DFT results

1. Al2PBi [R3m, rhombohedral], with the lattice vectors of Al2PSb: RPBE Fermi-level density of states 0.029 states/eV per atom